Simulation summary

SevenNet-0 (machine-learned potential) run on Ag5InF8 (I-4) finished: formation energy = -1.40 eV/atom
revTPSS run on IrCu3 (Pmm2) (remark: doubtful: it includes the strain energy of another functional's geometry) finished: formation energy = 0.12 eV/atom
HSE06 run on MgCd2Sc6Zn3 (Cmmm) finished: formation energy = -0.32 eV/atom
WC run on YHfNbO6 (P-31c) (remark: doubtful: it includes the strain energy of another functional's geometry) finished: formation energy = -3.28 eV/atom
r2SCAN+SOC run on SrCaAuAg (Amm2) finished: formation energy = -0.57 eV/atom
LDA run on ordered Sn0.75Ge0.25S2 (C2) (remark: doubtful: it relaxed to a cell whose proportions differ from the given one's by over 8%) finished: formation energy = -0.39 eV/atom
WC run on LuCuOS (Cmme) (remark: doubtful: it includes the strain energy of another functional's geometry) finished: formation energy = -2.03 eV/atom
RPA@PBEsol run on PtAl4 (R-3m) (remark: doubtful: it includes the strain energy of another functional's geometry) finished: formation energy = -0.33 eV/atom
PET-OMat-S (machine-learned potential) run on Ca2AgCd (P4/mmm) finished: formation energy = -0.33 eV/atom
r2SCAN+SOC run on CaIn2PbBr6 (R3) finished: formation energy = -1.37 eV/atom
MACE-MPA-0 (machine-learned potential) run on MgPt6Sn (P4/mmm) finished: formation energy = -0.50 eV/atom
vdW-DF3-opt1 run on K2GaH5 (P4/mmm) finished: formation energy = -0.17 eV/atom
SCAN+rVV10 run on CuGaTeSe (Cc) (remark: doubtful: it includes the strain energy of another functional's geometry) finished: formation energy = -0.37 eV/atom
HSE06+D3(BJ) run on Ti2PtS4Se2 (P3m1) finished: formation energy = -1.15 eV/atom
PET-OMat-S (machine-learned potential) run on Nb4C2SnS (P-6m2) finished: formation energy = -0.65 eV/atom
MACE-MPA-0 (machine-learned potential) run on MnCoPtNi (Pmmm) finished: formation energy = -0.19 eV/atom
HSE06 run on Mo6GaSi (Pm-3) finished: formation energy = -0.26 eV/atom
r2SCAN+rVV10 run on HfSnPtSeS5 (P1) finished: formation energy = -0.90 eV/atom
SevenNet-l3i5+D3(BJ) (machine-learned potential) run on ScAuO (P4/nmm) (remark: doubtful: it relaxed to a cell whose proportions differ from the given one's by over 8%) finished: formation energy = -2.14 eV/atom
WC run on Nb3CoAl3Si2 (P-62m) finished: formation energy = -0.53 eV/atom
HSE06 run on La3As2O (Immm) finished: formation energy = -2.02 eV/atom
MACE-MPA-0 (machine-learned potential) run on Zr2PdAuCu2In2 (P-4m2) finished: formation energy = -0.41 eV/atom
PET-MAD-S 1.6 (machine-learned potential) run on ordered Hf0.5Zr0.5MoN2 (P2/m) finished: formation energy = -1.07 eV/atom
HSE06 run on Sc6Sn2N (P-3m1) (remark: doubtful: it includes the strain energy of another functional's geometry) finished: formation energy = -0.89 eV/atom